First-principles data

Formula & Case & Method & Remark & Result \\
\hline
Ir(111), with a quarter layer of O in fcc hollows (2×2) & Br atom (in Br2Si; bonded to Si, and to Ir of the surface) of reacted SiBr4 (split into Br2Si (on Ir and O) and 2 × Br (on Ir)), coverage 0.98 per nm² & PBEsol ΔSCF on r2SCAN+rVV10 geometries & not checked against measurements; other products may be lower & Br 3d5/2 binding energy shift relative to Br bonded to Si in gas-phase SiBr$_{4}$ (work function of the adsorbate-free surface added) -1.80 eV \\
F-terminated monoclinic HfO$_{2}$(001) (7.6 bridging F/nm²) & Br atom (bonded to Hf of the surface) of reacted HBr (split into Br (on Hf) and H (on O)), 0.95 nm⁻² coverage & PBEsol ΔSCF on r2SCAN+rVV10 geometries & not checked against measurements; one of several forms of this termination; the surface is metastable, as it has a lower form; other products may be lower & Br 3d5/2 binding energy shift relative to Br bonded to H in gas-phase HBr -3.40 eV \\